First-principles data

crystal  symmetry  case  functional  remark  result
ε-FeSi  P213  (001) surface, 4.5 Å film  PBE  doubtful  mean distance to the nearest neighbour 2.258 Å; distance between the film's outermost nuclei 2.862 Å; shortest distance between two atoms 2.257 Å
(1 0 0)-oriented bronze-phase TiO2 surface  -  5.8 Å slab  PBEsol  -  mean distance to the nearest neighbour 1.836 Å; distance between the film's outermost nuclei 4.079 Å; shortest distance between two atoms 1.784 Å
ScInN2  -  (100) film, about 10 Å thick ({110} on the underlying cubic axes), with Y for the outermost Sc  PBEsol  -  mean distance to the nearest neighbour 2.206 Å; height between the outermost atoms 8.139 Å; distance from a replaced site to the nearest atom of the rest of the film 2.190 Å
(0 0 1)-oriented γ-SnF2 surface  -  6.1 Å slab  PBEsol  -  mean distance to the nearest neighbour 2.172 Å; distance between the film's outermost nuclei 4.086 Å; shortest distance between two atoms 2.116 Å